RbKTiMoN4 (Pca21), (101) surface; r2SCAN (remark: may be polar); γ_surf 1.11 J m⁻²
LiO4PSr (No. 173), (10-10) slab; r2SCAN; γ_surf 0.80 J m⁻²